OFR2 run on Pd2YAs2 (P-3m1) finished: average volume per atom = 19 Å³/atom
HISS run on Mo5Zr2Ta (I4/mmm) finished: average volume per atom = 17 Å³/atom
WC run on BiGaMg (F-43m) finished: average volume per atom = 27 Å³/atom
SevenNet-0 (machine-learned potential) run on AuWSe4 (P2/m) (remark: doubtful: it relaxed to a cell whose proportions differ from the given one's by over 8%) finished: average volume per atom = 24 Å³/atom